First-principles data

An In atom (bonded to 5 O; 3.82 Å from the defect) at an O vacancy holding two H (charge 0; as two H on metals; the missing O was bonded to 4 In; nearest metals In at 1.7 Å, In at 2.4 Å, In at 2.4 Å, In at 2.8 Å and Zn at 3.7 Å) in amorphous In-Zn oxide (In:Zn = 2:1) was studied in LAK on r²SCAN geometries (remark: such values missed their lab check, which had only other elements; a learned potential made the glass; includes a lasting rearrangement of the glass), where its indium-115 quadrupolar coupling C_Q equals -194 MHz.

Within LAK on r²SCAN geometries, an In atom (bonded to 6 O; 3.73 Å from the defect) at an O vacancy (charge +2; the missing O was bonded to 1 In, 1 Ga and 1 Zn; nearest metals In at 2.2 Å, Ga at 2.5 Å, Zn at 2.7 Å, Zn at 2.7 Å and In at 3.5 Å) in a-InGaZnO (In:Ga:Zn = 3:2:1) (remark: such values missed their lab check, which had only other elements; a learned potential made the glass; the sign means little, as η is near 1) is found to have an indium-115 quadrupolar coupling C_Q of 59 MHz.

An In atom (bonded to 6 O; 3.84 Å from the defect) at interstitial H (charge -1; as H on metal; nearest metals Zn at 1.7 Å, In at 2.2 Å, In at 2.4 Å, Zn at 3.1 Å and In at 3.1 Å) in amorphous In-Zn mixed oxide with a molar In-to-Zn ratio of 5:1 was studied in HSE06 on r²SCAN geometries (remark: such values missed their lab check, which had only other elements; a learned potential made the glass; usually not the lowest form at this charge; includes a lasting rearrangement of the glass), where its indium-115 quadrupolar coupling C_Q equals -294 MHz.

An In atom (with a share of the trapped electrons; neighbours O at 2.05, 2.13 and 2.23 Å; nearest metal In at 3.00 Å; 4.37 Å from the defect) at interstitial H (charge -1; as a hydroxyl; nearest metals In at 2.3 Å, In at 2.6 Å, In at 2.7 Å, In at 2.9 Å and In at 3.0 Å) in amorphous form of In2O3 was studied in DFT-r2SCAN (remark: such values missed their lab check, which had only other elements; a learned potential made the glass; metals trap two of the electrons, and in HSE06 such forms are almost never as stable as charge +1; includes a lasting rearrangement of the glass), where its indium-115 quadrupolar coupling C_Q equals -286 MHz and its ηQ equals 0.58.

Within DFT-r2SCAN, an In atom (bonded to 5 O at 2.08 to 2.17 Å) in a-InGaZnO (In:Ga:Zn = 2:3:1) (defect-free, quenched sample 7) (remark: such values missed their lab check, which had only other elements; a learned potential made the glass; the sign means little, as η is near 1) is found to have an indium-115 quadrupolar coupling C_Q of 161 MHz and a ηQ of 0.94.

An In atom (bonded to 5 O at 2.09 to 2.21 Å) in amorphous In-Ga mixed oxide with a molar In-to-Ga ratio of 2:1 (defect-free, quenched sample 3) was studied in DFT-r2SCAN (remark: such values missed their lab check, which had only other elements; a learned potential made the glass), where its indium-115 quadrupolar coupling C_Q equals 208 MHz and its ηQ equals 0.81.

Within HSE06 on r²SCAN geometries, an In atom (bonded to 6 O; to 5 O without the defect; 2.75 Å from the defect) at interstitial H (charge -1; as a hydroxyl; nearest metals Zn at 2.5 Å, In at 2.6 Å, In at 2.8 Å, Zn at 2.8 Å and In at 3.5 Å) in amorphous In-Zn mixed oxide with a molar In-to-Zn ratio of 1:1 (remark: such values missed their lab check, which had only other elements; a learned potential made the glass; it may ionize in a larger cell; metals trap two of the electrons, and in HSE06 such forms are almost never as stable as charge +1; includes a lasting rearrangement of the glass) is found to have an indium-115 quadrupolar coupling C_Q of 178 MHz.

Within DFT-r2SCAN, an In atom (with a share of the trapped electrons; neighbours O at 2.22, 2.25, 2.29 and 2.44 Å; nearest metal Ga at 2.60 Å; 2.46 Å from the defect) at an O vacancy holding one H (charge -1; as H on metal; the missing O was bonded to 4 In; nearest metals In at 2.2 Å, In at 2.3 Å, In at 2.5 Å, In at 2.6 Å and Ga at 3.5 Å) in a-InGaZnO (In:Ga:Zn = 3:1:1) (remark: such values missed their lab check, which had only other elements; a learned potential made the glass; it may ionize in a larger cell; metals trap two of the electrons, and in HSE06 such forms are almost never as stable as charge +1; the sign means little, as η is near 1) is found to have an indium-115 quadrupolar coupling C_Q of -393 MHz and a ηQ of 0.90.